Calculated properties

r²SCAN run on gallium(III) phosphide (GaP) (F-43m), Lomer dislocation, Burgers vector 1/2⟨110⟩, line along ⟨110⟩, glide plane (001), core structure: 5/7 ring, dipole array with cores 19 Å apart (remark: not checked against measurements; the crystal between the cell's cores is strongly sheared) finished: θ_min at the P core = 94 deg, θ_max at the P core = 128 deg, minimum Voronoi atomic volume deviation from the bulk value in the P dislocation core = -10.9 %, upper limit of the per-atom Voronoi volume change with respect to the perfect crystal, P core = 18.0 %